Simulation summary

Compound, Case, Functional, Remark, Volume per cation [Å³], net spin magnetization per simulation cell (FM initial moments) [μ_B]
antipolar Pbca phase of Hf0.5Zr0.5O2 with Ni substituted on 9.38% of the cation sites and 4.69% of the O sites vacant for charge compensation, "0 GPa, Zr15Hf14Ni3O61 quasirandom supercell, single configuration", r2SCAN+rVV10, an electronic state is unsure, 33.09, 6